ScHS (space group P-6m2) / r2SCAN+D4 / ΔEf -1.62 eV atom⁻¹
Ge4I2InSe (space group P-3m1) / r2SCAN+rVV10 / ΔEf -0.27 eV atom⁻¹
SrAgO2 (space group P3112) / DFT-r2SCAN / ΔEf -1.51 eV atom⁻¹
CuOSeY (space group P4/nmm) / HSE06+D3 / ΔEf -2.23 eV atom⁻¹
HgO3U (space group Pm-3m) / r2SCAN+D4 / ΔEf -2.43 eV atom⁻¹
TlCl (thallous chloride) (space group Cmmm) / r2SCAN+rVV10 / ΔEf -1.18 eV atom⁻¹ [observed: TlCl (Pm-3m): formation enthalpy -48.6 kcal/mol (298 K)]
AgRa (space group Pm-3m) / DFT-r2SCAN / ΔEf -0.13 eV atom⁻¹
Zr2Be2SiB (space group Pmmm), no spin / DFT-r2SCAN / ΔEf -0.70 eV atom⁻¹
Cs3PO4 (space group Pmmn) / DFT-r2SCAN / ΔEf -2.33 eV atom⁻¹ [observed: Cs3PO4 (Pnma): formation enthalpy -1909 kJ/mol (298 K)]
C2N2S3Ti (space group P1) / r2SCAN+rVV10 / ΔEf -0.27 eV atom⁻¹
BiCdIO2 (space group I4mm) / rev-vdW-DF2 / ΔEf -1.06 eV atom⁻¹
Cl4Nb2Se3 (space group P1) / r2SCAN+rVV10 / ΔEf -1.25 eV atom⁻¹
C2CrTb (space group Pnma) / DFT-r2SCAN / ΔEf -0.19 eV atom⁻¹
calcite-type aluminium orthoborate / r2SCAN+rVV10 / ΔEf -3.02 eV atom⁻¹
TlHS (space group Cmc21) / HSE06+D3 / ΔEf -0.25 eV atom⁻¹
VW (space group Imma) / DFT-r2SCAN / ΔEf -0.08 eV atom⁻¹
K4LiNb3O10 (space group Cm) / DFT-r2SCAN / ΔEf -2.54 eV atom⁻¹
ClLi7P2 (space group R3m) / DFT-r2SCAN / ΔEf -1.00 eV atom⁻¹
CsCl-type CuZr / DFT-r2SCAN / ΔEf -0.12 eV atom⁻¹
Lu2O2(CO3) (space group Cmcm) / DFT-r2SCAN / ΔEf -3.00 eV atom⁻¹
AlAsTeZn (space group R3m) / DFT-r2SCAN / ΔEf -0.55 eV atom⁻¹
BeSiSr (space group Immm) / r2SCAN+rVV10 / ΔEf -0.26 eV atom⁻¹
SrLaAuPb (space group F-43m) / r2SCAN+rVV10 / ΔEf -0.78 eV atom⁻¹
Ba2C5Ca2Ni3 (space group C2/m) / DFT-r2SCAN / ΔEf -0.20 eV atom⁻¹